Formula	System	Theory	Remark	Thermochemical threshold energy at 0 K [eV]
gas-phase dissociative electron attachment e⁻ + Ru(CO)3(NCMe) → Ru(CO)3⁻ + MeCN	NCMe: acetonitrile	ωB97M-V//ωB97X-D3(BJ)	not checked against measurements	-0.24